DFT results

## Hf-Mo-Pd compound Hf2MoPd [Cmmm, #65]
vdW-DF3-opt2 results
atomic volume: 17.9 Å³ per atom

## Cr8Al3B (chromium aluminum boride) [P422, #89]
DFT-r2SCAN results
atomic volume: 11.9 Å³ per atom

## TiNbP2 [R3m]
DFT-r2SCAN results
atomic volume: 15.8 Å³ per atom

## ordered Mg0.5Zn0.5Se [R3m, #160], ε_biax = -2.4% in the (0001) plane
DFT-r2SCAN results
atomic volume: 23.7 Å³ per atom

## ordered Ba0.5Sr0.5Se0.5Te0.5 [R3m, #160]
PBEsol+D3 results
atomic volume: 34.9 Å³ per atom

## SrVZnF6 [P312]
DFT (LDA) results
atomic volume: 13.6 Å³ per atom

## SrPtAs2 (strontium platinum arsenide) [P2/m, #10]
DFT-r2SCAN results
atomic volume: 23.6 Å³ per atom

## CsMgBeCl5 (cesium magnesium beryllium chloride) [P1, #1]
DFT-HSE06 results
atomic volume: 30.8 Å³ per atom

## CoIr3Sb4TeSe3 [R3, #146]
DFT-HSE06 results
atomic volume: 20.0 Å³ per atom

## Pb3SnO6 (lead tin oxide) [R-3, #148], under 6 GPa pressure
WC results
atomic volume: 13.7 Å³ per atom

## Ta3NbAs4O4 [P1]
DFT-PBEsol results
atomic volume: 15.3 Å³ per atom

## Sc-Ti-Pt compound ScTiPt2 [P4/mmm, #123]
DFT-r2SCAN results
atomic volume: 16.8 Å³ per atom

## ordered NaHgTe0.5Se0.5 [C2/m, #12]
r²SCAN+SOC results
atomic volume: 30.9 Å³ per atom

## Sc-Hf-Ir-Rh compound ScHfIrRh [F-43m, #216]
MACE-MPA-0 (machine-learned potential) results
atomic volume: 17.2 Å³ per atom

## TaTiC (tantalum titanium carbide) [Cm, #8]
SCAN+rVV10 results
atomic volume: 13.3 Å³ per atom

## ordered AgAlS0.5TeSe0.5 [C2, #5]
DFT-HSE06 results
atomic volume: 26.8 Å³ per atom